First-principles data

When In3As2Sb [P-3m1, no. 164] (-2.4% uniaxial strain along [0001]) is calculated with r²SCAN, the length of lattice vector a is 4.099 Å, the lattice constant c is 10.13 Å, the ρ_calc is 6.940 g/cm3, the avg. NN distance r_NN is 2.860 Å, the minimum distance from Sb to its nearest neighbors is 3.053 Å and the longest Sb bond length in the first coordination shell is 3.053 Å.
When YLi2Sn2 [P4/nmm] is calculated with HSEsol (remark: doubtful), the electronic density of states near the Fermi level (within about 0.2 eV) is 0.313 states/eV per atom.
We ran vdW-DF-cx on In2Ga7 [P-31m] and found that its theoretical energy band gap is 0.00 eV.
When Hf4V2Ge5 [Ibam, no. 72] is calculated with r2SCAN+rVV10 (remark: doubtful: it includes the strain energy of another functional's geometry), the formation enthalpy is -0.69 eV/atom.